First-principles data

formula  space group  system  theory  result
ScCr2Al4  I4/mmm  -  r²SCAN  scandium 3d density of states at the Fermi energy per eV per scandium atom 1.05; chromium 3d density of states at the Fermi energy per eV per chromium atom 0.42; aluminum 3p density of states at the Fermi energy per eV per aluminum atom 0.18
La3SbAs2  Immm  -  r²SCAN+rVV10  DOS-weighted average of E − E_F over occupied Sb 5p states -1.55 eV; As 4s electron count per atom (filled states) 1.6; DOS-weighted average of E − E_F over occupied As 4s states -9.66 eV; As 4p electron count per atom (filled states) 3.9; DOS-weighted average of E − E_F over occupied As 4p states -1.69 eV
LaYBi2  R-3m  -  r²SCAN+rVV10  bare conduction-electron plasma energy E_p 1.63 eV; energy of the lowest-lying plasmon 12.51 eV; solar absorptivity of the opaque material 59 %; luminous transmittance of a 10 nm thick film 34 %; energy width ΔE of the hyperbolic window 0.00 eV; mean interband ε″ (800–2500 nm) 10
Ir6RhTi  Fm-3m  -  r²SCAN  wavelength of the reflectance dip 660 nm; dip reflectance 70 %
Hf2BC  Cmcm  -  r²SCAN  bare conduction-electron plasma energy E_p 4.09 eV; smallest eigenvalue of the unscreened plasma frequency tensor 3.19 eV; energy of the lowest-lying plasmon 20.92 eV; solar absorptivity of the opaque material 54 %; luminous transmittance of a 10 nm thick film 28 %; energy width ΔE of the hyperbolic window 0.08 eV
Ta6Mo5Ir  Immm  -  r²SCAN  C44 91.5 GPa; C55 143 GPa; C66 92.8 GPa
Mn5Si4O14  P-1  -  r²SCAN+U  maximum integrated spin magnetization within an atomic sphere 4.13 μ_B
Ga12Zn6Ag  R-3  -  r²SCAN  Ga 4p electron count per atom (filled states) 2.3; DOS-weighted average of E − E_F over occupied Ga 4p states -3.87 eV
SnAg2BaSe2S2  C2  -  r²SCAN+rVV10  valence-band separation E_v1 − E_v2 1.75 eV
GaZn2Ag  R3m  -  r²SCAN  volume per atom 15.8 Å³/atom
Pd6Gd3Sb5  Pmmn  Sb-121 Moessbauer spectrometry  r²SCAN  ⟨δ⟩ relative to InSb 1.41 mm/s
MgMn3(P2O7)2  P21/c  -  r²SCAN+U  Bader volume averaged over Mg sites 5.7 Å³; Bader volume averaged over Mn sites 10.0 Å³; Bader volume averaged over P sites 2.8 Å³; Bader volume averaged over O sites 14.4 Å³